Simulation summary

single indium vacancy near the interface of fully strained In0.5Ga0.5As on (001)-oriented InP, interface 1, 2.2 Å into In0.5Ga0.5As, 4×As coordination by HISS (remark: one site in one model; one charge is only metastable; the defect moves or rebonds away from this site; not converged with the cell's size; the same calculation in HSE06 missed its lab check) -> defect transition level (+1/0) above EV of In0.5Ga0.5As 0.94 eV
O vacancy near the Al2O3/As-terminated In0.5Ga0.5As(001) interface, 3.6 Å into the amorphous Al2O3 from interface 2, the lower As-terminated (001) face of In0.5Ga0.5As against Al2O3, at a site bonded to 3 Al by HISS (remark: one site in one model; one charge is only metastable; includes a wider rearrangement of the stack; a lower structure may be missing; the same calculation in HSE06 missed its lab check) -> defect transition level (+2/+1) above EV of In0.5Ga0.5As 1.94 eV